We ran HSE12s on Ca2GdYLi4Pb4 (#12) (remark: doubtful: it includes the strain energy of another functional's geometry) and found that its alloy formation enthalpy from the P-3m1 parent compounds CaYLi2Pb2 and CaGdLi2Pb2 is -0.048 meV/atom.